1. Zr4NiGa [P4/mcc, No. 124]: DFT (PBEsol) electronic DOS in a window of about ±0.4 eV centered on the Fermi energy 1.225 states/eV per atom, elastic modulus C11 172.7 GPa, elastic modulus C12 106.9 GPa, elastic modulus C13 92.48 GPa, elastic modulus C33 156.5 GPa, elastic modulus C44 23.77 GPa